| formula | symmetry | system | method | mean outward shift of the defect site's first shell of neighbours [Å] | largest shift of a host atom [Å] |
|---|---|---|---|---|---|
| Ni3CuS8 | R-3 | neutral S vacancy (next to 3 Ni and 1 S), 24-atom cell | PBEsol | 0.100 | 0.141 |
| C5HfTi4 | C2/m | V_C× (next to 2 Hf and 4 Ti), simulation box of 30 atoms | r2SCAN | 0.090 | 0.134 |
| Au8CuSn2 | Immm | V_Au× (10-fold site), simulation box of 33 atoms | r2SCAN | -0.108 | 0.338 |
| Al3AsGa3N5 | P3m1 | V_Ga× (site 2 of 3), simulation box of 48 atoms | r2SCAN | 0.239 | 0.668 |
| Ta4WC2N3 | P3m1 | neutral W vacancy, 40-atom cell | r2SCAN | 0.116 | 0.169 |
| InLa3O3 | C2/m | V_O× (site 3 of 3), simulation box of 28 atoms | r2SCAN | 0.129 | 0.187 |
| AlCoIrMn | F-43m | V_Al×, simulation box of 32 atoms | PBEsol | -0.080 | 0.086 |
| AlMoO6Sr2 | Fm-3m | V_Sr×, simulation box of 40 atoms | r2SCAN | 0.047 | 0.070 |
| Ga6Ge5 | R-3c | V_Ge× (6-fold site), simulation box of 44 atoms | r2SCAN | -0.182 | 0.567 |
| CoNi | Pmmn | V_Co× (next to 5 Co and 7 Ni), simulation box of 24 atoms | r2SCAN | -0.021 | 0.037 |
| Ge4Si5Sn3 | Cm | V_Ge× (site 3 of 4), simulation box of 24 atoms | r2SCAN | -0.621 | 2.375 |
| AgPd2W | P4/mmm | V_Ag×, simulation box of 32 atoms | r2SCAN | -0.034 | 0.103 |
| CaMg4Rh | Pmma | Mg_Rh×, simulation box of 24 atoms | r2SCAN | 0.173 | 0.240 |
| AuFePd2 | P4/mmm | V_Fe×, simulation box of 32 atoms | PBEsol | -0.027 | 0.080 |
| Na2SnBr4 | Cmmm | neutral Br vacancy (4-fold site), 28-atom cell | HSE06 | -0.019 | 0.331 |
| As3Ga4N | Amm2 | V_As× (site 2 of 2), simulation box of 32 atoms | r2SCAN | -0.267 | 0.539 |
| C3Nb5Ta | R3 | Nb_Ta×, simulation box of 36 atoms | r2SCAN | 0.011 | 0.011 |
| Cu4Hf2Si4Ti | C2/m | Cu_Si× (next to 6 Cu, 2 Hf and 1 Ti), simulation box of 33 atoms | r2SCAN | 0.027 | 0.086 |
| Cd3Se4Zn | Amm2 | V_Zn×, simulation box of 32 atoms | r2SCAN | -0.014 | 0.102 |
| CrS2 | R3m | V_Cr×, simulation box of 48 atoms | rVV10 | -0.067 | 0.092 |
| CdGa2O4 | P-42m | V_Cd×, simulation box of 28 atoms | r2SCAN | -0.112 | 0.292 |
| Nb14WZn | P4/mmm | V_Nb× (site 3 of 5), simulation box of 32 atoms | r2SCAN | -0.134 | 0.146 |
| Ge2Sc | C2/c | V_Sc×, simulation box of 48 atoms | r2SCAN | -0.091 | 0.148 |
| In4N5Sc | Cm | V_In× (site 4 of 4), simulation box of 30 atoms | r2SCAN | 0.244 | 0.297 |